Simulation summary

## MnFe4 (R-3m)
LDA (VWN) results
magnetic moment: 1.80 μB per atom

## MnCoPt2Ni2 (P2/m)
r2SCAN+rVV10 results
magnetic moment: 1.34 μB per atom

## VSCl (C2/m), sheet, 2 layers
HSE06+D3(BJ) results
magnetic moment: 0.67 μB per atom

## U2Cu4As5(101) surface (I4/mmm), t_film = 3.9 Å
DFT-PBEsol results
magnetic moment: 0.20 μB per atom

## LiVTiSe4 (Cm)
DFT-HSE06 results
magnetic moment: 0.29 μB per atom

## L12 MnNi3
DFT-HSE06 results
magnetic moment: 1.44 μB per atom
expt.: saturation moment per atom = 1.015 μB (ordered, annealed 3 weeks at 470 C, extrapolated to infinite field and 0 K, specific magnetization)

## MnFe2Ni3(101) surface (P4/mmm), t_film = 9.5 Å
SCAN+rVV10 results
magnetic moment: 1.93 μB per atom

## double perovskite In2MnNiO6(010) surface, t_film = 8.0 Å
PBEsol+U results
magnetic moment: 0.50 μB per atom